Computed values

| compound | space group | case | experiment | functional | result |
|---|---|---|---|---|---|
| Ga1 K1 Se2 | I$\bar{4}$2d, tetragonal | - | - | DFT-PBE | density 3.66 g/cm³; formation energy with respect to competing phases 6 meV/atom; crystal binding energy relative to isolated atoms 3.11 eV per atom |
| Be17 Ta2 | R$\bar{3}$m, rhombohedral | - | density 5.05 g/cm³ (X-ray density) | DFT-r2SCAN | density 5.14 g/cm³; formation energy with respect to competing phases -26 meV/atom; crystal binding energy relative to isolated atoms 4.43 eV per atom; Fermi-level density of states 0.19 per eV per atom |
| CoO | P63mc | - | CoO (Fm-3m): density 6.46 g/cm³ | r2SCAN+U | density 5.23 g/cm³; formation energy with respect to competing phases -85 meV/atom |
| Bi1 Pd1 Sn2 | P$\bar{3}$m1, trigonal | - | - | DFT-r2SCAN | density 8.87 g/cm³; formation energy with respect to competing phases 56 meV/atom; crystal binding energy relative to isolated atoms 3.42 eV per atom; Fermi-level density of states 0.35 per eV per atom |
| Au4 Cs1 K1 Rb2 | P4/mmm, tetragonal | - | - | DFT-PBE | density 5.15 g/cm³; formation energy with respect to competing phases 31 meV/atom; crystal binding energy relative to isolated atoms 2.17 eV per atom |
| Cr1 Fe2 O6 Ru1 | R3, rhombohedral | - | - | r2SCAN+U | density 5.86 g/cm³; formation energy with respect to competing phases 73 meV/atom |
| Cu2Sb-type MnAlGe | P4/nmm, tetragonal | - | density 5.65 g/cm³ (tetragonal) | r2SCAN+rVV10 | density 5.81 g/cm³; formation energy with respect to competing phases 3 meV/atom; crystal binding energy relative to isolated atoms 3.97 eV per atom; Fermi-level density of states 0.30 per eV per atom |
| Cu2 Hg1 Sn1 Te4 | I$\bar{4}$, tetragonal | - | Cu2 Hg1 Sn1 Te4 (tetragonal, I-42m): density 6.81 g/cm³ (calculated from X-ray cell) | DFT-r2SCAN | density 6.57 g/cm³; formation energy with respect to competing phases 3 meV/atom; crystal binding energy relative to isolated atoms 2.76 eV per atom; Fermi-level density of states 0.035 per eV per atom |
| K3MnS4 | Fmm2 | - | - | DFT-PBE | density 2.17 g/cm³; formation energy with respect to competing phases 17 meV/atom; crystal binding energy relative to isolated atoms 3.26 eV per atom |
| Lu12Mg3Ni2 | I4/mmm | - | - | DFT-r2SCAN | density 8.77 g/cm³; formation energy with respect to competing phases 40 meV/atom; crystal binding energy relative to isolated atoms 4.00 eV per atom; Fermi-level density of states 0.78 per eV per atom |
| SrAlSbTe4 | Pnma | - | - | DFT-r2SCAN | density 4.69 g/cm³; formation energy with respect to competing phases 48 meV/atom; crystal binding energy relative to isolated atoms 3.23 eV per atom |
| Cu3BrCl2 | Cmc21 | - | - | r2SCAN+rVV10 | density 4.75 g/cm³; formation energy with respect to competing phases 20 meV/atom; crystal binding energy relative to isolated atoms 3.24 eV per atom |
| F2 O1 Tl2 | Pnma, orthorhombic | - | F2 O1 Tl2 (cubic perovskite, Pm-3m): density 7.94 g/cm³ (X-ray density) | DFT-r2SCAN | density 9.03 g/cm³; crystal binding energy relative to isolated atoms 3.30 eV per atom |
| Hg3 Rh2 S6 | C2/m, monoclinic | - | - | r2SCAN+rVV10 | density 7.17 g/cm³; formation energy with respect to competing phases 133 meV/atom; crystal binding energy relative to isolated atoms 3.23 eV per atom |
| RhSbTe | P213 | - | RhSbTe (pyrite type): density 8.96 g/cm³ (298 K, X-ray density) | r2SCAN+rVV10 | density 8.83 g/cm³; crystal binding energy relative to isolated atoms 4.28 eV per atom |
| Ga1 Mg1 Mn1 | Imma, orthorhombic | - | - | DFT-r2SCAN | density 4.91 g/cm³; formation energy with respect to competing phases -7 meV/atom; crystal binding energy relative to isolated atoms 2.78 eV per atom; Fermi-level density of states 0.46 per eV per atom |
| O10 Rb2 U3 | I4/mmm, tetragonal | - | - | r2SCAN+U | density 7.53 g/cm³; formation energy with respect to competing phases 144 meV/atom |
| NaMnPO$_4$·3H$_2$O | P3, trigonal | - | - | r2SCAN+U+rVV10 | density 2.83 g/cm³; formation energy with respect to competing phases 32 meV/atom |
| F5 O2 Sn2 Ta1 | P$\bar{1}$, triclinic | nonmagnetic calculation | - | r2SCAN+rVV10 | density 5.20 g/cm³; crystal binding energy relative to isolated atoms 5.27 eV per atom |
| As1 Gd1 Pd1 | R3m, rhombohedral | - | - | DFT-r2SCAN | density 9.07 g/cm³; formation energy with respect to competing phases 37 meV/atom; crystal binding energy relative to isolated atoms 4.90 eV per atom; Fermi-level density of states 0.12 per eV per atom |
| C1 Si2 U3 | P4/mbm, tetragonal | - | - | DFT-r2SCAN | density 10.91 g/cm³; formation energy with respect to competing phases 6 meV/atom; crystal binding energy relative to isolated atoms 5.91 eV per atom; Fermi-level density of states 0.88 per eV per atom |
| SrEuNBr | P63mc | - | - | DFT-r2SCAN | density 5.89 g/cm³; formation energy with respect to competing phases 23 meV/atom; crystal binding energy relative to isolated atoms 4.07 eV per atom |
| Ga2 Mg5 Y2 | Amm2, orthorhombic | - | - | DFT-r2SCAN | density 3.52 g/cm³; formation energy with respect to competing phases 112 meV/atom; crystal binding energy relative to isolated atoms 2.77 eV per atom; Fermi-level density of states 0.48 per eV per atom |
| hexagonal BaCoO$_3$ | - | - | density 6.1 g/cm³ (BaNiO3 type) | DFT-r2SCAN | density 6.22 g/cm³; formation energy with respect to competing phases -61 meV/atom; crystal binding energy relative to isolated atoms 5.11 eV per atom; Fermi-level density of states 0.49 per eV per atom |
| Ba2 Ir1 Nb1 O6 | Fm$\bar{3}$m, cubic | - | - | DFT-r2SCAN | density 8.16 g/cm³; crystal binding energy relative to isolated atoms 6.08 eV per atom |
| Li4 P2 Se6 | C2/m, monoclinic | - | - | r2SCAN+D4 | density 3.66 g/cm³ |
| KLiZrF6 | Cmcm | - | - | DFT-r2SCAN | density 3.13 g/cm³; crystal binding energy relative to isolated atoms 5.13 eV per atom |
| Cr1 H1 Mn1 O4 | Pm, monoclinic | - | - | DFT-r2SCAN | density 4.87 g/cm³; crystal binding energy relative to isolated atoms 4.87 eV per atom |
| Ge2 Mn3 O8 | C2, monoclinic | - | - | r2SCAN+U | density 5.24 g/cm³; formation energy with respect to competing phases 22 meV/atom |
| Hg3 Rh8 Sn2 Zn3 | Pm$\bar{3}$m, cubic | - | - | DFT-r2SCAN | density 12.48 g/cm³; crystal binding energy relative to isolated atoms 3.74 eV per atom; Fermi-level density of states 0.40 per eV per atom |
| Ca2 Hf3 O8 | C2/m, monoclinic | - | - | DFT-r2SCAN | density 6.75 g/cm³; crystal binding energy relative to isolated atoms 7.16 eV per atom |
| Au2TaI2F5 | P-1 | - | - | r2SCAN+rVV10 | density 6.81 g/cm³; formation energy with respect to competing phases 74 meV/atom; crystal binding energy relative to isolated atoms 4.36 eV per atom; Fermi-level density of states 0.11 per eV per atom |